First-principles data

Within LDA, the (101) surface of FeIn2Se4 (space group I-42m) (10.3 Å film) is found to have a net magnetic moment μ of 0.6 μB/atom.